Calculated properties

According to MACE-MPA-0 (machine-learned potential), a neutral N interstitial in InGaAl2N4 (Pm) (32-atom supercell, referenced to the pure elements) has an E_form of 2.53 eV. According to GGA-PBEsol, B replacing C (site 4 of 4) in MoSi3C4 (P3m1) (substituted fraction x = 1/16) has a density of states N(E) averaged over approximately EF ± 0.4 eV of 0.236 states/eV per atom.